Computed values

formula & space group & case & theory & remark & result \\
\hline
rhombohedral Sr$_3$DyRhO$_6$ & R-3c, rhombohedral & for T = 600 K & r2SCAN meta-GGA & - & size of cubic forces relative to harmonic forces in per cent for classical thermal motion 21; four-phonon share of heat-carrying phonon scattering in per cent 9; percentage of κ$_{lat}$ carried by phonon coherences 19 \\
rhombohedral AuSiP & R3m, rhombohedral & - & r2SCAN meta-GGA & - & hull distance 0.0 meV atom⁻¹; energy of cohesion 4.06 eV per atom; D$_{calc}$ 6.98 g/cm3; E$_{form}$ (SOC) -0.233 eV per atom \\
melilite-type Gd$_2$Be$_2$GeO$_7$ & - & - & r2SCAN and HSE06 & signs depend on the cell's orientation & piezoelectric modulus e$_{14}$ 0.23 C/m2; piezoelectric modulus e$_{36}$ 0.20 C/m2 \\
monoclinic InSbSe$_4$ & P2/m, monoclinic & - & r2SCAN + SOC & The undoped crystal's own electrons and holes change the coefficient by 10 μV/K or more up to 10²⁰ per cm³ at 300 K, up to 10²¹ at 600 K and up to 10²¹ at 900 K, and the second set's often at heavier doping and lower temperature too. Those values, of which some even have their sign reversed, hang on the overlap, and on giving electrons and holes the same relaxation time. r2SCAN can close a real gap. HSE06 gives these bands a gap of 0.11 eV & intrinsic Seebeck coefficient at 300 K 8 uV/K; intrinsic Seebeck coefficient at 600 K 6 uV/K; intrinsic Seebeck coefficient at 900 K -7 uV/K \\